Simulation summary

## AcBiThO6 [Imm2]
DFT (r2SCAN) results
crystallographic density D_x: 9.56 g/cm3
energy above the convex hull of competing phases: 201 meV atom⁻¹
cohesive energy (E_coh): 5.84 eV/atom

## FeRu [P63/mmc]
DFT (r2SCAN) results
volume per atom: 13.0 Å³/atom

## Fe2Co12P7 [P-6]
DFT (r2SCAN) results
maximum local magnetic moment: 3.23 Bohr magnetons
volume magnetization μ_0M: 0.27 T
abs((N_↑ − N_↓)/(N_↑ + N_↓)) at E_F: 23 %
lowest energy among non-FM spin configurations, referenced to FM: -44 meV per magnetic atom

## Pb2TiO3 [P4/mmm]
r²SCAN+U+rVV10 results
total magnetic moment per atom: 0.00 μ_B/atom

## Bi2CdHfS6 [Pbcn], NSP calculation
r²SCAN+rVV10 results
ΔH_f: -0.90 eV/atom

## Cu2Ti2O5 [P-1]
DFT (r2SCAN) results
volume per atom: 11.5 Å³/atom

## CoGaSe3 [R-3m]
r²SCAN+rVV10 results
crystallographic density D_x: 6.33 g/cm3
energy above the convex hull of competing phases: 144 meV atom⁻¹
cohesive energy (E_coh): 3.61 eV/atom
total density of states (TDOS) at E_F: 0.22 per eV per atom

## CoCu2As4 [P2/c], no spin
r²SCAN+rVV10 results
ΔH_f: 0.06 eV/atom

## Co3Si [Fm-3m], double counting: fixed, bands: pbesol, kelvin: 600
PBEsol+DMFT at 600 K with a fixed double counting results
DMFT magnetic-ion character of the band-edge states (lesser of the two edge values, 0 if there is no gap or a broad band defines it): 0.00 %

## Cu3FeO3 [Pca21]
r²SCAN+U results
maximum local magnetic moment: 3.67 Bohr magnetons
volume magnetization μ_0M: 0.00 T
lowest energy among non-FM spin configurations, referenced to FM: -160 meV per magnetic atom

## CuCo2Se3 [C2/m]
r²SCAN+rVV10 results
remark: the magnetic order is undecided
maximum local magnetic moment: 2.13 Bohr magnetons
volume magnetization μ_0M: 0.03 T
abs((N_↑ − N_↓)/(N_↑ + N_↓)) at E_F: 2 %

## NbMn3Al9 [P63/mmc]
DFT (r2SCAN) results
crystallographic density D_x: 4.19 g/cm3
energy above the convex hull of competing phases: 189 meV atom⁻¹
cohesive energy (E_coh): 3.87 eV/atom
total density of states (TDOS) at E_F: 0.39 per eV per atom

## BeCN2 [Pnma]
derived from r²SCAN and from AFQMC on cohesion (with the RPA's size correction) results
atomization energy per unit volume calculated with AFQMC: 0.607 eV/Å³

## Cs6TeS [Imm2]
hybrid DFT (HSE06) results
calculated energy band gap: 0.00 eV

## Zn3O2(CO3) [Pbam]
r²SCAN+rVV10 results
crystallographic density D_x: 5.37 g/cm3
energy above the convex hull of competing phases: 58 meV atom⁻¹
cohesive energy (E_coh): 4.58 eV/atom

## Rb7Li5Cd3Mn2Fe2Se14 [F222]
r²SCAN+rVV10 results
energy gain ΔE of the spin-spiral (SS) state vs. the lowest collinear state: 0.0 meV per magnetic atom
departure from collinearity between the closest mutually rotated neighbouring moments in the spiral: 0.00 deg
magnitude of the spin-spiral wave vector q: 0 ° per nm

## Ba4Zn3Fe2Ge3O16 [P21]
DFT (r2SCAN) results
ΔH_f: -2.24 eV/atom

## ScTiPt2 [P-1]
DFT (r2SCAN) results
crystallographic density D_x: 11.65 g/cm3
energy above the convex hull of competing phases: 3 meV atom⁻¹
cohesive energy (E_coh): 6.19 eV/atom
total density of states (TDOS) at E_F: 0.41 per eV per atom

## CsLi3Ti2F12 [P312]
hybrid DFT (HSE06) results
calculated energy band gap: 6.57 eV

## TiSn2O4 [P21/c], NSP calculation
r²SCAN+rVV10 results
ΔH_f: -2.23 eV/atom

## ScIn3Se6 [Pm]
r²SCAN+rVV10 results
volume per atom: 27.0 Å³/atom

## FeRhAl2 [P4/nmm]
DFT (r2SCAN) results
crystallographic density D_x: 6.67 g/cm3
energy above the convex hull of competing phases: 52 meV atom⁻¹
cohesive energy (E_coh): 4.98 eV/atom
total density of states (TDOS) at E_F: 0.58 per eV per atom

## Au3IrOF4 [P-1]
DFT (r2SCAN) results
ΔH_f: -0.91 eV/atom

## Li2Fe2Ru2O9 [P-3c1]
DFT (r2SCAN) results
ΔH_f: -1.53 eV/atom

## FeGa2Al [Cmmm]
DFT (r2SCAN) results
ΔH_f: -0.14 eV/atom

## Ca2Os2O7 [Imm2]
DFT (r2SCAN) results
maximum local magnetic moment: 1.22 Bohr magnetons
volume magnetization μ_0M: 0.00 T

## CuScS2 [P3m1]
hybrid DFT (HSE06) results
total magnetic moment per atom: 0.00 μ_B/atom

## ScSi2O6 [C2/c]
DFT (r2SCAN) results
volume per atom: 12.0 Å³/atom

## MnHfO3 [R-3]
r²SCANh results
total magnetic moment per atom: 0.00 μ_B/atom

## SrSc2O4 [Cmcm]
diffusion Monte Carlo on cohesion (with LDA's fixed nodes) results
DMC atomization energy per atom: 6.61 eV/atom

## Ti3FeN [Pm-3m], double counting: fixed, bands: r2scan, kelvin: 600
r²SCAN+DMFT at 600 K with a fixed double counting results
DMFT magnetic-ion character of the band-edge states (lesser of the two edge values, 0 if there is no gap or a broad band defines it): 0.00 %

## CaPd2O2(SeO4) [P-1]
DFT (r2SCAN) results
remark: the magnetic order is undecided
maximum local magnetic moment: 0.61 Bohr magnetons
volume magnetization μ_0M: 0.03 T
abs((N_↑ − N_↓)/(N_↑ + N_↓)) at E_F: 12 %
lowest energy among non-FM spin configurations, referenced to FM: -7 meV per magnetic atom